Computed values

20 µm of 2H-BP, doped to 2e15 cm⁻³; VASP (PBE) (remark: an upper limit); log10 of the tunnelling current at breakdown -20 A/cm²
0.5 µm (GeSi)(Si) film with a doping density of 2 × 10^15 cm^-3; VASP (PBE) (remark: an upper limit); log10 of the tunnelling current at breakdown -20 A/cm²
1 µm Al3InAs4 film with a doping density of 1 × 10^15 cm^-3; VASP (mBJ) (remark: an upper limit); log10 of the tunnelling current at breakdown -20 A/cm²
4H-SiC (thickness 20 µm, doping 7e15 cm⁻³); VASP (PBE) (remark: an upper limit); log10 of the tunnelling current at breakdown -20 A/cm²